First-principles data

When monoclinic Nb₂NiP [P2₁/m, #11] is calculated with DFT (r2SCAN), the theoretical E_gap is 0.0 eV.